Calculated properties

We ran r²SCAN shifted to the HSE06 gap on SnMg3SrN4 (Cm, no. 8) and found that its calculated absorption edge offset above E_g is 0.16 eV, its direct absorption edge (α = 10 μm⁻¹) is 3.10 eV, its absorption coefficient at 589 nm from direct transitions is 0.44 per μm and its ideal solar cell efficiency for a 0.5 μm thick absorber with direct absorption only is 17.9 %.

We ran r²SCAN shifted to the HSE06 gap with spin–orbit coupling on W2MoTe6 (P-6m2) and found that its calculated absorption edge offset above E_g is 0.21 eV, its direct absorption edge (α = 10 μm⁻¹) is 1.69 eV, its absorption coefficient at 589 nm from direct transitions is 26 per μm and its ideal solar cell efficiency for a 0.5 μm thick absorber with direct absorption only is 25.9 %.

We ran r²SCAN+U+rVV10 shifted to the HSE06 gap on Mo2TlO2Cl7 (P-1, no. 2) and found that its calculated absorption edge offset above E_g is 0.21 eV, its direct absorption edge (α = 10 μm⁻¹) is 3.58 eV, its absorption coefficient at 589 nm from direct transitions is 0.00 per μm and its ideal solar cell efficiency for a 0.5 μm thick absorber with direct absorption only is 5.8 %.

When PtCd2Br8 (C2/m, no. 12) is calculated with r²SCAN+rVV10 shifted to the HSE06 gap, the calculated absorption edge offset above E_g is 0.10 eV, the direct absorption edge (α = 10 μm⁻¹) is 2.54 eV, the absorption coefficient at 589 nm from direct transitions is 0.00 per μm and the ideal solar cell efficiency for a 0.5 μm thick absorber with direct absorption only is 12.2 %.

We ran r²SCAN+U shifted to the HSE06 gap on RuCoRbF6 (P-1, no. 2) and found that its calculated absorption edge offset above E_g is 0.06 eV, its direct absorption edge (α = 10 μm⁻¹) is 4.68 eV, its absorption coefficient at 589 nm from direct transitions is 0.00 per μm and its ideal solar cell efficiency for a 0.5 μm thick absorber with direct absorption only is 6.6 %.

We ran r²SCAN shifted to the HSE06 gap with spin–orbit coupling on BiCa2 (I4/mmm, no. 139) and found that its calculated absorption edge offset above E_g is 0.25 eV, its direct absorption edge (α = 10 μm⁻¹) is 1.70 eV, its absorption coefficient at 589 nm from direct transitions is 24 per μm and its ideal solar cell efficiency for a 0.5 μm thick absorber with direct absorption only is 10.8 %.

We ran r²SCAN+U shifted to the HSE06 gap on NiCuKF6 (Ima2, no. 46) and found that its calculated absorption edge offset above E_g is 0.07 eV, its direct absorption edge (α = 10 μm⁻¹) is 2.32 eV, its absorption coefficient at 589 nm from direct transitions is 2.6 per μm and its ideal solar cell efficiency for a 0.5 μm thick absorber with direct absorption only is 22.9 %.

We ran r²SCAN+rVV10 shifted to the HSE06 gap on HfAg3Y3Te8 (R-3m, no. 166) and found that its calculated absorption edge offset above E_g is 0.45 eV, its direct absorption edge (α = 10 μm⁻¹) is 2.15 eV, its absorption coefficient at 589 nm from direct transitions is 6.6 per μm and its ideal solar cell efficiency for a 0.5 μm thick absorber with direct absorption only is 19.9 %.

When Au3Rb2FrSb2 (R-3m, no. 166) is calculated with r²SCAN+rVV10 shifted to the HSE06 gap, the calculated absorption edge offset above E_g is 0.27 eV, the direct absorption edge (α = 10 μm⁻¹) is 2.23 eV, the absorption coefficient at 589 nm from direct transitions is 4.2 per μm and the ideal solar cell efficiency for a 0.5 μm thick absorber with direct absorption only is 23.3 %.

When IrK4O5 (I4, no. 79) is calculated with r²SCAN shifted to the HSE06 gap, the calculated absorption edge offset above E_g is 0.04 eV, the direct absorption edge (α = 10 μm⁻¹) is 2.60 eV, the absorption coefficient at 589 nm from direct transitions is 0.00 per μm and the ideal solar cell efficiency for a 0.5 μm thick absorber with direct absorption only is 11.1 %.

We ran r²SCAN+rVV10 shifted to the HSE06 gap on Sr2Ca2Sb2S (I4/mmm) and found that its calculated absorption edge offset above E_g is 0.31 eV, its direct absorption edge (α = 10 μm⁻¹) is 2.27 eV, its absorption coefficient at 589 nm from direct transitions is 8.2 per μm and its ideal solar cell efficiency for a 0.5 μm thick absorber with direct absorption only is 22.2 %.

When MnCu5F12 (C2/m, no. 12) is calculated with r²SCAN+U shifted to the HSE06 gap, the calculated absorption edge offset above E_g is 0.32 eV, the direct absorption edge (α = 10 μm⁻¹) is 2.43 eV, the absorption coefficient at 589 nm from direct transitions is 0.00 per μm and the ideal solar cell efficiency for a 0.5 μm thick absorber with direct absorption only is 12.6 %.